Simulation summary

We ran HSE06 on r2SCAN geometries on a Ga atom (bonded to 4 O; 3.36 Å from the defect) at an O vacancy holding two H (charge +2; as one H on metal and a hydroxyl; the missing O was bonded to 2 In, 1 Ga and 1 Zn; nearest metals Zn at 1.8 Å, Ga at 1.9 Å, In at 2.8 Å, In at 2.8 Å and In at 3.2 Å) in In-Ga-Zn oxide (amorphous, 3:2:1 metal atomic ratio) (remark: such values missed their lab check; a learned potential made the glass; the sign means little, as η is near 1) and found that its quadrupole coupling C_Q of ⁷¹Ga is -19.1 MHz.
When a Ga atom (bonded to 4 O; to 5 O without the defect; 1.91 Å from the defect) at an O vacancy (charge 0; the missing O was bonded to 1 Ga and 3 Zn; nearest metals Zn at 1.5 Å, Zn at 1.6 Å, Zn at 1.9 Å, Ga at 1.9 Å and Zn at 3.7 Å) in amorphous Ga-Zn oxide (Ga:Zn = 1:1) is calculated with DFT-r2SCAN (remark: such values missed their lab check; a learned potential made the glass), the quadrupole coupling C_Q of ⁷¹Ga is 15.2 MHz and the field-gradient asymmetry η is 0.54.
We ran HSE06 on r2SCAN geometries on a Ga atom (bonded to 4 O; 3.61 Å from the defect) at an O vacancy (charge 0; the missing O was bonded to 4 Zn; nearest metals Zn at 1.5 Å, Zn at 1.7 Å, Zn at 2.4 Å, Zn at 2.9 Å and Zn at 3.0 Å) in amorphous Ga-Zn oxide (Ga:Zn = 1:5) (remark: such values missed their lab check; a learned potential made the glass; includes a lasting rearrangement of the glass) and found that its quadrupole coupling C_Q of ⁷¹Ga is 13.1 MHz.
We ran HSE06 on r2SCAN geometries on a Ga atom (bonded to 4 O; 2.08 Å from the defect) at an O vacancy (charge +2; the missing O was bonded to 2 In and 2 Ga; nearest metals In at 1.8 Å, Ga at 2.1 Å, In at 2.2 Å, Ga at 2.6 Å and Ga at 3.4 Å) in amorphous indium-gallium oxide (2:1 In:Ga) (remark: such values missed their lab check; a learned potential made the glass; includes a lasting rearrangement of the glass; the sign means little, as η is near 1) and found that its quadrupole coupling C_Q of ⁷¹Ga is 21.9 MHz.
When a Ga atom (with a share of the trapped electrons; neighbours O at 1.88, 1.90 and 1.97 Å; nearest metal Ga at 2.49 Å; 1.21 Å from the defect) at an O vacancy (charge 0; the missing O was bonded to 3 Ga; nearest metals Ga at 1.2 Å, Ga at 1.7 Å, Ga at 2.6 Å, Ga at 3.1 Å and Ga at 3.1 Å) in amorphous gallium-zinc oxide (5:1 Ga:Zn) is calculated with HSE06 on r2SCAN geometries (remark: such values missed their lab check; a learned potential made the glass; includes a lasting rearrangement of the glass), the quadrupole coupling C_Q of ⁷¹Ga is 27.3 MHz and the field-gradient asymmetry η is 0.73.
When a Ga atom (bonded to 4 O; 3.83 Å from the defect) at an O vacancy holding one H (charge -1; as H on metal; the missing O was bonded to 2 In and 1 Zn; nearest metals In at 1.8 Å, In at 1.9 Å, Zn at 2.2 Å, Ga at 3.3 Å and Zn at 3.5 Å) in InGaZnO4 quenched into the amorphous state at 3 K ps⁻¹ is calculated with LAK on r2SCAN geometries (remark: such values missed their lab check; a learned potential made the glass; it may ionize in a larger cell; metals trap two of the electrons, and in HSE06 such forms are almost never as stable as charge +1), the quadrupole coupling C_Q of ⁷¹Ga is -26.1 MHz.
We ran DFT-r2SCAN on a Ga atom (bonded to 4 O; 3.12 Å from the defect) at an O vacancy (charge +2; the missing O was bonded to 1 Ga and 3 Zn; nearest metals Zn at 2.1 Å, Ga at 2.3 Å, Zn at 2.5 Å, Zn at 2.7 Å and Zn at 2.9 Å) in amorphous Ga-Zn oxide (Ga:Zn = 1:2) (remark: such values missed their lab check; a learned potential made the glass; includes a lasting rearrangement of the glass) and found that its quadrupole coupling C_Q of ⁷¹Ga is 15.1 MHz and its field-gradient asymmetry η is 0.42.
We ran r2SCAN with semicore states on a Ga atom (bonded to 5 O at 1.88 to 1.97 Å) in amorphous indium-gallium oxide (1:1 In:Ga) (quenched structure 7, no defects) (remark: such values missed their lab check; a learned potential made the glass) and found that its quadrupole coupling C_Q of ⁷¹Ga is 14.0 MHz.